Computed values

With PET-OMat-S (machine-learned potential), we obtain for ScTaC2 (P63/mmc) (+0.5% biaxial strain in the (11-20) plane) a volume per atom of 11.9 Å³ per atom.